DFT results

Formula, Case, Method, Remark, Isotropic hyperfine interaction with the ²⁹Si nucleus [MHz], Anisotropic part b of the silicon-29 hyperfine interaction (where A∥ = a + 2b) [MHz]
Si, "point defect Ag_{Si}, charge -1, spin 1, about C3v symmetry, nucleus: Si with 4 Si at 2.36 Å, 5.94 Å from the atom with the most spin, mean of 6 alike", r2SCAN on HSE06 geometries, the ground state is unsure; the isotropic part lacks core polarization, -15.0, -2.20